Calculations on ZnIn₂ (I4/mcm) (+1.6% strain applied along the [001] axis) with GGA-PBE yield an a-axis lattice constant of 7.002 Å, a unit-cell parameter c of 5.666 Å, a density of 7.054 g cm⁻³, a mean NN distance of 2.943 Å, a minimum first-shell distance around In of 2.998 Å and a maximum first-shell bond length around indium of 3.737 Å.
With MACE-MPA-0 (machine-learned potential), we obtain for AlB2-type YB₂ (remark: without LO-TO splitting) a highest optical phonon frequency at Γ of 597 cm^-1.
With HSEsol, we obtain for a two-dimensional structure of KI an E_vac − E_CBM of 1.48 eV.
Calculations on Sn₆C₅Ge (Cm) with revTPSS (remark: doubtful: it includes the strain energy of another functional's geometry) yield a formation energy from the elements of 0.67 eV atom⁻¹.